DFT results

With ωB97X-D3(BJ), we obtain for gaseous TaF4(OH)⁺ (doublet, cation of: tetrafluoro(hydroxo)tantalum) a shortest centre–ligand Ta–F bond distance of 1.810 angstrom, a center-to-ligand d_max(Ta–F) of 1.821 angstrom, a Ta–O separation of 2.319 angstrom, a narrowest F–Ta–F angle of 101 degrees, a widest angle at tantalum between two Ta–F bonds of 118 degrees and a narrowest F–Ta–O angle of 76 degrees.
Calculations on gaseous TaF5(PMe3) (name: pentafluoro(trimethylphosphine)tantalum) with ωB97X-D3(BJ) yield a shortest centre–ligand Ta–F bond distance of 1.876 angstrom, a center-to-ligand d_max(Ta–F) of 1.892 angstrom, a Ta–P separation of 2.663 angstrom, a narrowest F–Ta–F angle of 89 degrees, a widest angle at tantalum between two Ta–F bonds of 164 degrees and a narrowest F–Ta–P angle of 81 degrees.
With PBE0-D3(BJ), we obtain for gaseous TaF4(hmds) (hmds: bis(trimethylsilyl)amido) a smallest Ta-F interatomic distance, central atom to ligand of 1.867 angstrom, a d_max(Ta-F), center to ligand of 1.891 angstrom, a central-atom-to-ligand Ta-N distance of 1.916 angstrom, an IAO charge on the central Ta of 2.08 e and a net atomic charge of the central tantalum atom by Bader partitioning of 3.10 e.
With PBE0-D3(BJ), we obtain for gaseous TaF4(NEtMe) a smallest Ta-F interatomic distance, central atom to ligand of 1.869 angstrom, a d_max(Ta-F), center to ligand of 1.888 angstrom, a central-atom-to-ligand Ta-N distance of 1.919 angstrom, an IAO charge on the central Ta of 2.08 e and a net atomic charge of the central tantalum atom by Bader partitioning of 3.10 e.
With PBE0-D3(BJ), we obtain for gaseous TaF5(OMe2) a smallest Ta-F interatomic distance, central atom to ligand of 1.842 angstrom, a d_max(Ta-F), center to ligand of 1.880 angstrom, a central-atom-to-ligand Ta-O distance of 2.236 angstrom, an IAO charge on the central Ta of 2.21 e and a net atomic charge of the central tantalum atom by Bader partitioning of 3.28 e.
With ωB97X-D3(BJ), we obtain for gaseous TaF5(SMe2)⁻ (doublet, anion of: (dimethyl sulfide)pentafluorotantalum) a shortest centre–ligand Ta–F bond distance of 1.922 angstrom, a center-to-ligand d_max(Ta–F) of 2.005 angstrom, a Ta–S separation of 2.578 angstrom, a narrowest F–Ta–F angle of 89 degrees, a widest angle at tantalum between two Ta–F bonds of 177 degrees and a narrowest F–Ta–S angle of 80 degrees.
Calculations on gaseous TaF4(OSiMe3) with PBE0-D3(BJ) yield a smallest Ta-F interatomic distance, central atom to ligand of 1.863 angstrom, a d_max(Ta-F), center to ligand of 1.881 angstrom, a central-atom-to-ligand Ta-O distance of 1.824 angstrom, an IAO charge on the central Ta of 2.17 e and a net atomic charge of the central tantalum atom by Bader partitioning of 3.20 e.